When the (110) surface of MgYScAl (F-43m) (10.0 Å film) is calculated with vdW-DF3-opt2 (remark: doubtful: it includes the strain energy of another functional's geometry), the surface energy is 1.30 J/m2. We ran mBEEF on CaNiSb2 (100) (P4/nmm, No. 129) (10.8 Å slab) (remark: doubtful: it includes the strain energy of another functional's geometry) and found that its surface energy is 0.78 J/m2. We ran HISS on wurtsalt ZnZrN2 (11-20) (8.2 Å slab) (remark: doubtful: it includes the strain energy of another functional's geometry) and found that its surface energy is 1.71 J/m2. When ordered Hg0.4Zn0.6Te (010) (Cm, No. 8) (6.6 Å slab) is calculated with HSE06, the surface energy is 0.22 J/m2. We ran SevenNet-l3i5 (machine-learned potential) on GaAlAsSb (010) (Pmm2, No. 25) (10.5 Å slab) and found that its surface energy is 0.49 J/m2. We ran vdW-DF-cx on Ti3W (001) (Cmcm, No. 63) (4.4 Å slab) (remark: doubtful: it includes the strain energy of another functional's geometry) and found that its surface energy is 2.24 J/m2. When the (100) surface of Pd2Si (P4/nmm) (7.4 Å film) is calculated with LDA (remark: doubtful: it includes the strain energy of another functional's geometry), the surface energy is 1.75 J/m2. We ran PET-OMat-S (machine-learned potential) on the (010) surface of Mg5Rh6Te (Cmmm) (13.1 Å film) and found that its surface energy is 1.49 J/m2.